Simulation summary

With r²SCAN, we obtain for the (001) surface of Sr5Si3 [I4/mcm] (ending in half a plane of Si over 2 Sr) a direction-averaged surface stress (tensile positive) of -0.7 N/m. With r2SCAN+rVV10, we obtain for Fe2Te [P-3m1] a total DOS at the Fermi energy calculated with SOC of 0.42 per eV per atom. Calculations on the (101̄0) surface of OZr₃ [R32] (top layer OZr3, then OZr3) with r²SCAN yield a direction-averaged surface stress (tensile positive) of 1.6 N/m. With r2SCAN+rVV10 with HSE06 band edges, we obtain for a substitutional vanadium impurity at the Cu site in AgCuGaInTe₄ [I4̄] a (2+/1+) thermodynamic transition level above the valence band edge of 0.14 eV, a (2+/1+) thermodynamic transition level below the conduction band edge of 0.96 eV, a (1+/0) thermodynamic transition level above the valence band edge of 1.04 eV and a donor ionization energy (1+/0) of 0.06 eV. With r²SCAN, we obtain for CaCrNiAs2 [I-4m2] a closest Cr–As contact distance of 2.40 Å, a closest Ni–As contact distance of 2.40 Å and a closest Ca–As contact distance of 3.18 Å. With r²SCAN, we obtain for cubic lanthana [Ia3̄] a formation enthalpy of -3.68 eV/atom. Measurements on La2O3 (A-type hexagonal, P-3m1) find a formation enthalpy of -1793.7 kJ/mol, or -3.7181 eV/atom. With r2SCAN with HSE06 band edges, we obtain for a substitutional Sb impurity at the Se site in BiCoSe [P2₁3] (under the most favorable growth conditions for the defect) a formation energy at the VBM for charge state 0 of 1.15 eV and a formation energy at the VBM for charge state -1 of 1.15 eV. With r2SCAN with HSE06 band edges, we obtain for Mg2TiO4 [P4122] (remark: only lower bounds) a p-type doping limit above the VBM of 2.16 eV and an n-type doping limit below the CBM of 0.12 eV. Calculations on the (111) surface of Pr3Tl5 [Cmcm] (ending in Tl over Tl and Pr) with r²SCAN yield a specific surface energy of 0.79 J/m2. With r2SCAN with HSE06 band edges, we obtain for antisite Rh on the Ta sublattice in O₈RhSr₄Ta [Cmmm] (under the most favorable growth conditions for the defect) (remark: further charges may be stable) a midgap formation energy of -0.78 eV. Calculations on CrNbSe5 [P21/m] with r2SCAN+rVV10 yield a net magnetic moment of the monolayer of 2.82 μB per formula unit, a geometric thickness of one layer (without vdW radii) of 7.71 Å, a repeat distance per layer in the bulk of 8.17 Å and a shortest interlayer contact distance d_min of 3.14 Å. With r2SCAN+rVV10 with HSE06 band edges, we obtain for a substitutional Si impurity at the Al site in Al₂GaSb₃ [Cc] (4a site at x = -0.0, y = 0.25, z = 0.5, growth conditions giving the lowest defect formation energy) a midgap formation energy of 0.91 eV. With r²SCAN, we obtain for the (101̄2) surface of Ge₃Mn₅ [P6₃/mcm] (top layer Ge, then Mn) a Ge surface-atom displacement along the outward normal, referenced to the slab center of 0.13 Å. With r²SCAN, we obtain for the (012) surface of CuBSeS [I212121] (ending in S over Cu2B2Se2) a S surface-atom displacement along the outward normal, referenced to the slab center of 0.15 Å. Calculations on the random-alloy phase of SrRuSbO₆ [P3̄1m] with r²SCAN yield a formation enthalpy of -1.86 eV/atom. Calculations on the S vacancy in Pt₃Rb₂S₄ [Fmmm] with r2SCAN+rVV10 with HSE06 band edges yield a (1+/0) thermodynamic transition level above the valence band edge of 0.31 eV, a donor ionization energy (1+/0) of 2.06 eV, an acceptor ionization energy (0/1-) of 2.08 eV and a (0/1-) thermodynamic transition level below the conduction band edge of 0.29 eV. Calculations on a substitutional F impurity at the O site in Bi₃InO₆ [R3̄] (on the 18f position with (x, y, z) = (0.06, 0.2, 0.39)) with r2SCAN with HSE06 band edges yield a (1+/1-) thermodynamic transition level above the valence band edge of 2.63 eV and a (1+/1-) thermodynamic transition level below the conduction band edge of 0.75 eV. With r²SCAN, we obtain for a random alloy of Ti0.75Hf0.25 [P63/mmc] a cell volume per atom of 18.6 Å^3/atom. Calculations on the (001) surface of CrP [Pnma] (ending in P over Cr) with r²SCAN yield a P surface-atom displacement along the outward normal, referenced to the slab center of -0.04 Å. Calculations on a substitutional Li impurity at the Mg site in CdMg₄S₅ [I4̄m2] (4e site at (0, 0, 0.4), most favorable growth conditions for the defect) with r2SCAN with HSE06 band edges yield a midgap formation energy of 0.27 eV. With HSE, we obtain for the Te vacancy complexed with a H interstitial defect in zinc telluride [F4̄3m] (remark: the host may rearrange around v_Te–H_i(-1); v_Te–H_i can rearrange into a lower defect) a (1+/1-) thermodynamic transition level above the valence band edge of 1.44 eV and a (1+/1-) thermodynamic transition level below the conduction band edge of 0.79 eV. With r2SCAN with HSE06 band edges, we obtain for antisite Rh on the Cu sublattice in delafossite CuO₂Rh (remark: further charges may be stable) a zero-phonon line (ZPL) for electron capture at q = +1 of 1.50 eV, an E_rel (e⁻ capture at q = +1) of 0.05 eV, an emission peak energy for radiative electron capture in charge state +1 of 1.45 eV and a PL band width W(300 K) for electron capture by the +1 state of 0.12 eV. Calculations on Sr in dilute solid solution in N₂TiZr [P4/mmm] with r²SCAN (remark: it replaces Ti; with a chemical potential of -2.86 eV for the replaced atom) yield a ΔH_sol (elemental solute reference) of -0.46 eV. With r2SCAN+rVV10 with HSE06 band edges, we obtain for F on Se's site in W3Se4S2 [P-6m2] (site 2g at 0 0 0.4, in the growth that favours it most) (remark: further charges may be stable; The perfect crystal gains by a distortion that a defect or a carrier set off in another calculation, so it is probably unstable at 0 K, and these numbers are for the undistorted form) a midgap formation energy of 1.42 eV. With r2SCAN with HSE06 band edges, we obtain for the P vacancy in Ag₂P₃ [C2/m] (lattice site 8j, frac. coords. 0.17 0.38 0.68, grown under conditions where the defect forms most readily) a midgap formation energy of 1.78 eV. With RPA+ on r2SCAN's orbitals, we obtain for interstitial H diffusion in tetragonal tin monoxide (+1 charge state) (remark: this method missed its lab check) an activation energy for migration in the (0 0 1) plane of 0.52 eV. Calculations on the (001) surface of Hf₂In [I4/mmm] (top layer In, then Hf) with r²SCAN yield an electron work function of 4.67 eV. Calculations on a substitutional F impurity at the O site in BaO₄Sr₃ [Cmmm] (4h site at (0.26, 0, 0.5)) with r2SCAN with HSE06 band edges yield a (1+/0) thermodynamic transition level above the valence band edge of 4.16 eV and a donor ionization energy (1+/0) of 0.01 eV. With r2SCAN with HSE06 band edges, we obtain for F on S's site in CuAlSeS [I212121] an emission FWHM at 300 K for hole capture in charge state -1 of 0.37 eV. With r²SCAN, we obtain for the (010) surface of double perovskite IrO₆Sr₂Y [P2₁/c] (top layer O, then O and Sr) a specific surface energy of 1.38 J/m2. Calculations on the (100) surface of Sr2Ga2S5 [Pbca] (ending in half a plane of Sr2S2 over Ga, S, S, Ga, S, Sr2S2, S, Ga, S, S, Ga, Sr2S2 and Ga, from the bulk band edges) with r²SCAN yield an IP of 4.88 eV. Calculations on the Li vacancy in GaLiO₆Si₂ [C2/c] with DD-RSH-CAM (remark: further charges may be stable; The perfect crystal gains by a distortion that a defect or a carrier set off in another calculation, so it is probably unstable at 0 K, and these numbers are for the undistorted form) yield an acceptor ionization energy (0/1-) of 2.62 eV and a (0/1-) thermodynamic transition level below the conduction band edge of 6.20 eV.